Computed values

According to rev-vdW-DF2, the reaction CHCF2* → CCF2* + H* on Ir(111) has a r(C···H) of the scissile bond in the transition structure of 1.43 Å, a magnitude of the TS imaginary frequency with the slab atoms held fixed of 699 cm-1, a q_ads(TS), net Bader charge of -0.42 e and a ZPVE correction to the forward barrier height of -0.12 eV. According to r²SCAN+rVV10, the etch step (*Ge)(*GeH)(*Si)Si(OH) + HCl(g) → (*Ge)(*GeH)SiCl(OH) + *SiH (HCl breaking the Si-Si back bond) on Si0.5Ge0.5(100), with OH on each dimer's Si and H on its Ge, on alternate sides of the row (at the Si that starts bonded to O at 1.66, Si at 2.36, Ge at 2.40 and Ge at 2.47 Å, whose 2.36 Å bond breaks, 1.22 nm² cell) (remark: one random arrangement of the alloy) has a change Δp in the outward component of the cell's electric dipole moment from the starting surface to the activated complex of -0.45 e Å, a Hirshfeld charge on the reacting Cl atom at the transition state of -0.17 e, a Hirshfeld charge on the reacting H atom at the transition state of -0.01 e and a change Δp in the outward component of the cell's electric dipole moment from the starting surface to the final state with products adsorbed of -0.27 e Å.